Calculated properties

When triclinic C12H36Cl12O6S6Tc3 (P-1, triclinic) is calculated with DD-RSH-CAM, the largest local magnetic moment (spin contribution) is 2.725 Bohr magnetons.